First-principles data

PBEsol ΔSCF on r2SCAN+rVV10 geometries predicts that an N atom (in C7H12NZr; bonded to 2 C and Zr, and to Zr of the surface) of the adsorbed product of the step O-Zr(C5H5)(NMe2)2* → O-ZrH(C5H5)(NMe2)* + MeN=CH2 (earlier: ZrCp(NMe2)3 binds at O-H and loses NMe2 as HNMe2) on hydroxylated monoclinic ZrO2(-111), with 4.5 bridging OH per nm² (coverage 0.75 per nm²) (remark: not checked against measurements; the product may have lower forms) has a core-level N 1s binding-energy shift (relative to N bonded to 2 C and Zr in gaseous ZrCp(NMe2)3, a mean over 3 such atoms) of -0.24 eV.
DFT (r2SCAN) predicts that an O atom (bonded to 3 Zn at 1.86 to 1.90 Å) in amorphous ternary oxide containing gallium and zinc in a mole ratio of 2 to 1 (melt-quench model no. 3, without defects) (remark: such values missed their lab check; a learned potential made the glass) has a quadrupole coupling C_Q of ¹⁷O of 5.50 MHz and a field-gradient asymmetry η of 0.50.
HSE06 ΔSCF on r2SCAN+rVV10 geometries predicts that an N atom (in C2H6N; bonded to 2 C, and to Hf of the surface) of the adsorbed product of the step Sn(NMe2)4 → Sn(NMe2)3* + NMe2* on bare monoclinic HfO2(-111) (coverage 0.76 per nm²) (remark: its lab check passed, but had no case like this; the product may have lower forms) has a core-level N 1s binding energy (from the vacuum level of the adsorbate-free surface, calibrated to one measured line) of 402.14 eV.
HSE06 on r2SCAN+rVV10 geometries predicts that yttrium-substituted tetragonal HfO2 (P42/nmc) with a cation doping level of 12.5%, a compensating vacancy concentration of 3.12% of O sites and sequential dopant filling of adjacent cation layers parallel to (010) of the ferroelectric phase (supercell of Hf28Y4O62, σij = 0 for all components) (remark: the same calculation in r2SCAN+rVV10 missed its lab check; the tetragonal cell is distorted, and is tetragonal only on average) has an energy relative to the polar Pca21 phase of -3.4 meV per formula unit.